DFT-r2SCAN gives CoRu3Pd4Si4 in I-42m a density of states within about 0.4 eV of the Fermi level of 0.676 states/eV per atom, a spin polarisation near the Fermi level of -23.22 % and a largest spin moment on one atom of 1.458 μB.
PBEsol+SOC gives Co4MnFe3 in Im-3m a density of states within about 0.4 eV of the Fermi level of 0.649 states/eV per atom, a largest spin moment on one atom of 3.037 μB and a largest orbital moment on one atom, in size of 0.069 μB.
DFT-HSE06 predicts that W2ZnO4 in Fd-3m ((111) biaxial strain, ε = -2.25%) has a density of states within about 0.4 eV of the Fermi level of 0.310 states/eV per atom, an energy relative to the unstrained cell of 4.320 meV/atom and a mean in-plane stress, positive in tension of -2.609 GPa.
DFT-PBEsol gives Y3Ru2Ag in P4/mmm a density of states within about 0.4 eV of the Fermi level of 0.518 states/eV per atom and a highest zone-centre vibration of the computed cell of 213.7 cm⁻¹.
DFT-r2SCAN predicts that CoIrPt8 in P4/m has a density of states within about 0.4 eV of the Fermi level of 1.127 states/eV per atom, a spin polarisation near the Fermi level of -8.28 %, a highest zone-centre vibration of the computed cell of 194.5 cm⁻¹, a largest spin moment on one atom of 2.314 μB and an energy of mixing from CoPt4 and IrPt4 in the I4/m structure of -11.87 meV/atom.
DFT-r2SCAN predicts that ordered Hf0.25Ti0.75GaSb in I4mm has a density of states within about 0.4 eV of the Fermi level of 0.729 states/eV per atom, a highest zone-centre vibration of the computed cell of 253.5 cm⁻¹ and an energy of mixing from TiGaSb and HfGaSb in the P4/nmm structure of 8.021 meV/atom.
DFT-r2SCAN gives CuInSi2O6 in R32 a density of states within about 0.4 eV of the Fermi level of 0.526 states/eV per atom and a highest zone-centre vibration of the computed cell of 839.2 cm⁻¹.
DFT-HSE06 gives ZrMo2N3 in P4/nmm a density of states within about 0.4 eV of the Fermi level of 0.423 states/eV per atom.
DFT (LDA) gives TaVSn in Imma a density of states within about 0.4 eV of the Fermi level of 0.869 states/eV per atom.
WC predicts that RuRh3Au4 in C222 has a density of states within about 0.4 eV of the Fermi level of 1.399 states/eV per atom and an energy of mixing from RhAu and RuAu in the I41/amd structure of 13.25 meV/atom.
DFT-PBEsol predicts that CaPt3Al2 in P6/mmm (remark: doubtful) has a density of states within about 0.4 eV of the Fermi level of 0.264 states/eV per atom.
DFT-PBEsol predicts that La3YLu2Se3S3 in Cm has a density of states within about 0.4 eV of the Fermi level of 0.456 states/eV per atom.